K3Na2SnAs3 (Cmce) by r2SCAN+rVV10 → minimum Sn–As interatomic distance 2.64 angstrom, minimum Na–As interatomic distance 2.94 angstrom, minimum K–As interatomic distance 3.35 angstrom
Sr2Cu4AuGe3 (#115) by r²SCAN → minimum Cu–Ge interatomic distance 2.44 angstrom, minimum Cu–Au interatomic distance 2.55 angstrom, minimum Sr–Cu interatomic distance 3.28 angstrom
La6GeS3Cl2 (C2/m) by r2SCAN+rVV10 → minimum La–S interatomic distance 2.87 angstrom, minimum La–Ge interatomic distance 3.00 angstrom, minimum La–Cl interatomic distance 3.06 angstrom
Ca2LuSbO6 (#12) by r²SCAN → minimum Sb–O interatomic distance 1.98 angstrom, minimum Lu–O interatomic distance 2.17 angstrom, minimum Ca–O interatomic distance 2.33 angstrom